crystal, symmetry, functional, result
CuHPO₃·2H₂O, P2₁/c, r²SCAN+rVV10, total magnetic moment per atom 0.0 Bohr magnetons per atom
U-Co-Al compound UCoAl₄, P6̄2m, DFT (r2SCAN), "ε″ (interband, 0.5 eV) 76; ε″ (interband, 0.75 eV) 67; ε″ (interband, 1 eV) 52; ε″ (interband, 1.25 eV) 42; ε″ (interband, 1.5 eV) 36; ε″ (interband, 2 eV) 26"
Cs₇SbH₂Br₂, Imm2, r²SCAN+rVV10, energy separation between the two highest valence bands 0.25 eV
rubidium gallium bromide (RbGaBr₃), P2₁/c, r²SCAN+rVV10, Ga quadrupolar coupling constant CQ (absolute value) 37.3 MHz; highest-frequency Ga NQR line 18.9 MHz
BiBO₃, Pna2₁, r²SCAN shifted to the HSE06 gap, "index of refraction along a at a wavelength of 589 nm 2.09; n (E ∥ b, λ = 589 nm) 2.16; refractive index along the c axis at 589 nm 2.18"
CuCd₂(AsO₄)₂, P1̄, r²SCAN shifted to the HSE06 gap, long-wavelength limit of the optical refractive index n∞ 1.80; high-frequency relative permittivity 3.24; index of refraction at 589 nm 1.83; long-wavelength birefringence 0.104; birefringence value (Δn) at λ = 589 nm 0.118; Abbe number (νd) 36
scandium tantalum boride (ScTaB₄), Immm, DFT (r2SCAN), "plasma energy 4.53 eV; √⟨v_F²⟩ 8.08 ×10⁵ m/s; ρ0 × λ 20.1 ×10⁻¹⁶ Ω m²; ωp,min 4.44 eV; max. plasma freq. 4.64 eV; figure of merit ρλ along the optimal transport axis 19.4 ×10⁻¹⁶ Ω m²"
potassium thallium technetium bromide (KTl₂TcBr₈), P2/m, r²SCAN+rVV10, magnetization 0.061 T; DOS spin polarization at EF 77 %